{"compound": "clean (110) surface of tungsten", "system": "H2 adsorbed on a full inhibitor layer of butylphosphonic acid (bound by BuPO3H2 → PC4H10O3* + ½ H2; 5.4 per nm²), 1.48 nm² cell, gas at 10 Pa", "method": "transition-state theory on r2SCAN+rVV10", "remark": "this method missed its lab check on layers' densities and losses", "base-10 logarithm of the equilibrium fractional coverage of the intact adsorbate at 250 °C, without reactions": -10.2}
{"compound": "amorphous SiO2 with 4.1×10¹⁴ OH/cm²", "system": "tricarbonyl(trimethylenemethane)ruthenium adsorbed on a full inhibitor layer of 1,2,4-triazole (bound by triazole + OH* → C2H2N3* + H2O; 3.4 per nm²), 1.45 nm² cell, gas at 10 Pa", "method": "transition-state theory on ωB97M-V//r2SCAN+rVV10", "remark": "not checked against measurements; one patch of a glass that a learned potential made; the slab has a lower form; with estimated vibrations", "base-10 logarithm of the equilibrium fractional coverage of the intact adsorbate at 250 °C, without reactions": -8.3}
{"compound": "clean (0001) surface of ruthenium", "system": "ethanol adsorbed, 1.01 nm² cell, gas at 10 Pa", "method": "transition-state theory on r2SCAN+rVV10", "base-10 logarithm of the equilibrium fractional coverage of the intact adsorbate at 250 °C, without reactions": -3.0}
{"compound": "pristine (100) surface of TiN", "system": "WF6 adsorbed on a full inhibitor layer of acetic acid (bound by AcOH → C2H3O2* + ½ H2; 5.6 per nm²), less one molecule per cell,, 1.78 nm² cell, gas at 10 Pa", "method": "transition-state theory on r2SCAN+rVV10", "remark": "not checked against measurements; with estimated vibrations", "base-10 logarithm of the equilibrium fractional coverage of the intact adsorbate at 400 °C, without reactions": 0.0}
{"compound": "a-Si3N4 with 4.3 NH2/nm² and 4.3 NH/nm²", "system": "MoO2Cl2 adsorbed on a full inhibitor layer of benzotriazole (bound by benzotriazole + NH2* → C6H4N3* + NH3; 3.4 per nm²), less one molecule per cell,, 1.16 nm² cell, gas at 10 Pa", "method": "transition-state theory on optB88-vdW//r2SCAN+rVV10", "remark": "not checked against measurements; one patch of a glass that a learned potential made; the slab has a lower form; with estimated vibrations", "base-10 logarithm of the equilibrium fractional coverage of the intact adsorbate at 400 °C, without reactions": -4.7}